Computed values

the second transition state in the aqueous cleavage of the Si-O bond of Si(OSiH3)2(OH)-OH (a cluster model of SiO2) by acid hydrolysis with H3O⁺, 3 further explicit waters, etchant at 1 mol/L, associative path; at this point: Si-O breaks by ωB97M-V/SMD//B3LYP-D4 → Wiberg bond index of the Si–O bond to the leaving group 0.20, charge of the central Si in Knizia's intrinsic atomic orbital scheme 1.93 e, leaving-oxygen IAO charge -0.74 e
the first intermediate in the aqueous cleavage of the Si-O bond of SiF3-OGa(OH)2(H2O) (a cluster model of a silicate of Ga) by H3PO4, 3 further explicit waters, etchant at 1 mol/L, associative path; at this point: adduct by ωB97M-V/SMD//B3LYP-D4 → Wiberg bond index of the Si–O bond to the leaving group 0.75, charge of the central Si in Knizia's intrinsic atomic orbital scheme 2.00 e, leaving-oxygen IAO charge -1.01 e
intermediate in the aqueous cleavage of the Si-O bond of Si(OH)3-OC2H5 (a cluster model of deposited SiO2) by OH⁻, 3 further explicit waters, etchant at 1 mol/L, associative path; at this point: adduct by ωB97M-V/SMD//B3LYP-D4 → Wiberg bond index of the Si–O bond to the leaving group 0.53, charge of the central Si in Knizia's intrinsic atomic orbital scheme 1.85 e, leaving-oxygen IAO charge -0.75 e
first transition state of Si-O bond breaking in the wet etching of SiGe by aqueous HF₂⁻ (cluster model Si(GeH₃)₃-OH), 3 further explicit waters, etchant at 1 mol/L, associative path; at this point: Si-F forms and 2 H transfers by ωB97M-V/SMD//B3LYP-D4 → Wiberg bond index of the Si–O bond to the leaving group 0.66, charge of the central Si in Knizia's intrinsic atomic orbital scheme 0.62 e, leaving-oxygen IAO charge -0.89 e, Wiberg bond order of the Si–F bond being formed 0.08
intermediate in the aqueous cleavage of the Si-O bond of Si(CH2CH2CF3)(CH3)2-OSiH3 (a cluster model of a silylated oxide or low-k film) by water, 3 further explicit waters, in pure water, associative path; at this point: adduct by ωB97M-V/SMD//B3LYP-D4 → Wiberg bond index of the Si–O bond to the leaving group 0.47, charge of the central Si in Knizia's intrinsic atomic orbital scheme 1.54 e, leaving-oxygen IAO charge -1.01 e
first intermediate in the aqueous cleavage of the Si-O bond of Si(CH3)(OH)2-OSiH3 (a cluster model of a low-k organosilicate) by HF, 2 further explicit waters, etchant at 1 mol/L, associative path; at this point: adduct by ωB97M-V/SMD//B3LYP-D4 → Wiberg bond index of the Si–O bond to the leaving group 0.51, charge of the central Si in Knizia's intrinsic atomic orbital scheme 1.82 e, leaving-oxygen IAO charge -1.02 e, Wiberg bond order (WBO) of the new silicon–fluorine bond 0.46
first transition state of Si-O bond breaking in the wet etching of SiO₂ by aqueous OH⁻ (cluster model Si(OSiH₃)(OH)₂-OSiH₃), 2 further explicit waters, etchant at 1 mol/L, associative path; at this point: Si-O forms and H transfer by ωB97M-V/SMD//B3LYP-D4 → Wiberg bond index of the Si–O bond to the leaving group 0.64, charge of the central Si in Knizia's intrinsic atomic orbital scheme 1.89 e, leaving-oxygen IAO charge -1.03 e, Wiberg bond order of the Si–O bond being formed 0.21
the third transition state in the aqueous cleavage of the Si-O bond of Si(CH3)(OH)2-OSi(OH)3 (a cluster model of a low-k organosilicate) by HF with HCl, 3 further explicit waters, etchant at 1 mol/L, its parts already together, associative path; at this point: Si-O breaks and H transfer by ωB97M-V/SMD//B3LYP-D4 → Wiberg bond index of the Si–O bond to the leaving group 0.31, charge of the central Si in Knizia's intrinsic atomic orbital scheme 1.85 e, leaving-oxygen IAO charge -0.87 e
the fourth transition state in the aqueous cleavage of the Si-O bond of SiF3-OSiH3 (a cluster model of SiO2) by F⁻, 1 further explicit water, etchant at 1 mol/L, associative path; at this point: Si-O breaks by ωB97M-V/SMD//B3LYP-D4 → Wiberg bond index of the Si–O bond to the leaving group 0.13, charge of the central Si in Knizia's intrinsic atomic orbital scheme 2.01 e, leaving-oxygen IAO charge -0.86 e
the first intermediate in the aqueous cleavage of the Si-O bond of Si(OSiH3)F2-OSiH3 (a cluster model of SiO2) by H3PO4, 4 further explicit waters, etchant at 1 mol/L, associative path; at this point: adduct by ωB97M-V/SMD//B3LYP-D4 → Wiberg bond index of the Si–O bond to the leaving group 0.67, charge of the central Si in Knizia's intrinsic atomic orbital scheme 1.95 e, leaving-oxygen IAO charge -1.00 e
reaction intermediate for Si–O bond cleavage by OH⁻ in the SiO₂ cluster model Si(OSiH₃)(OH)₂-OSiH₃ in aqueous solution, 6 further explicit waters, etchant at 1 mol/L, associative path; at this point: adduct by ωB97M-V/SMD//B3LYP-D4 → Wiberg bond index of the Si–O bond to the leaving group 0.51, charge of the central Si in Knizia's intrinsic atomic orbital scheme 1.85 e, leaving-oxygen IAO charge -1.01 e
intermediate in H₃O⁺-mediated acid hydrolysis of the Si-O bond of Si(OH)₃-OSi(OH)₃, a SiO₂ cluster model, in aqueous solution, 6 further explicit waters, etchant at 1 mol/L, associative path; at this point: adduct by ωB97M-V/SMD//B3LYP-D4 → Wiberg bond index of the Si–O bond to the leaving group 0.67, charge of the central Si in Knizia's intrinsic atomic orbital scheme 1.89 e, leaving-oxygen IAO charge -1.02 e